Simulation summary

Task: estimate the DD-PBE0 on HSE06 geometries result for Au on Si's site next to interstitial Mn in diamond cubic Si [Fd-3m] (charge +1, spin 3/2, about C3v symmetry, nucleus: Au with 4 Si at 2.34 to 2.50 Å and 1 Mn at 2.57 Å, part of the defect, 2.57 Å from the atom with the most spin) (remark: transition-metal guests' couplings missed their lab check; may be spin-contaminated; sensitive to the k-mesh; the orbital term is left out, and may be large).
Answer: isotropic part of the ¹⁹⁷Au hyperfine tensor 21.0 MHz and ¹⁹⁷Au anisotropic hyperfine coupling b (A∥ = a + 2b) 2.69 MHz